Q: What does DFT (r2SCAN) give for KSi2N3 [Cmc21]?
A: The number of 3p electrons per potassium atom in filled states is 5.9, the occupied K 3p band center relative to the valence band maximum is -12.79 eV, the number of 3p electrons per silicon atom in filled states is 1.2, the occupied Si 3p band center relative to the valence band maximum is -5.30 eV, the number of 2p electrons per nitrogen atom in filled states is 4.6 and the occupied N 2p band center relative to the valence band maximum is -3.66 eV.

Q: What does DFT (r2SCAN) give for monoclinic calcium zirconium niobium nitride Ca3ZrNb2N6 [C2/m]?
A: The number of 4d electrons per zirconium atom in filled states is 2.2, the occupied Zr 4d band centre relative to EF is -4.43 eV, the number of 4d electrons per niobium atom in filled states is 3.1, the occupied Nb 4d band centre relative to EF is -4.56 eV, the number of 2p electrons per nitrogen atom in filled states is 4.4 and the occupied N 2p band centre relative to EF is -4.18 eV.

Task: estimate the DFT (r2SCAN) result for Ba5Eu [Cmmm].
Answer: number of 5p electrons per barium atom in filled states 6.0, occupied Ba 5p band centre relative to EF -14.65 eV, number of 5d electrons per europium atom in filled states 1.5, occupied Eu 5d band centre relative to EF -0.55 eV, number of 4f electrons per europium atom in filled states 7.0 and occupied Eu 4f band centre relative to EF -0.48 eV

Q: What does DFT (r2SCAN) give for orthorhombic intermetallic Hf2Cu3Ga [Fmmm]?
A: The number of 4p electrons per gallium atom in filled states is 2.8 and the occupied Ga 4p band centre relative to EF is -2.99 eV.

Task: estimate the DFT (r2SCAN) result for rhombohedral scandium tantalum carbide ScTa4C5 [R-3m].
Answer: number of 3d electrons per scandium atom in filled states 1.8, occupied Sc 3d band centre relative to EF -3.46 eV, number of 5d electrons per tantalum atom in filled states 3.6, number of 2p electrons per carbon atom in filled states 3.4 and occupied C 2p band centre relative to EF -4.29 eV

Task: estimate the r²SCAN+rVV10 result for CsKPdTe2 [Imm2].
Answer: number of 5s electrons per tellurium atom in filled states 1.8, occupied Te 5s band center relative to the valence band maximum -10.69 eV, number of 5p electrons per tellurium atom in filled states 4.8 and occupied Te 5p band center relative to the valence band maximum -2.00 eV

Task: estimate the r²SCAN+rVV10 result for monoclinic potassium scandium uranium telluride K2Sc2UTe6 [C2/m].
Answer: number of 5s electrons per tellurium atom in filled states 1.7, occupied Te 5s band center relative to the valence band maximum -10.53 eV, number of 5p electrons per tellurium atom in filled states 4.7 and occupied Te 5p band center relative to the valence band maximum -2.12 eV

Task: estimate the DFT (r2SCAN) result for tetragonal Al1 Ga1 O6 Te1 [P42nm].
Answer: number of 5s electrons per tellurium atom in filled states 0.7, occupied Te 5s band center relative to the valence band maximum -10.24 eV, number of 5p electrons per tellurium atom in filled states 1.3, occupied Te 5p band center relative to the valence band maximum -6.04 eV, number of 2p electrons per oxygen atom in filled states 5.0 and occupied O 2p band center relative to the valence band maximum -3.12 eV